Crystal & Space group & Theory & Result \\
\hline
Ga3AlP2Bi2 & P3m1 & OFR2 & density of states within about 0.2 eV of the Fermi level 0.102 states/eV per atom \\
OsV & Pm$\bar{3}$m & AM05 & density of states within about 0.2 eV of the Fermi level 1.318 states/eV per atom; mean Fermi velocity 3.802 10⁵ m/s \\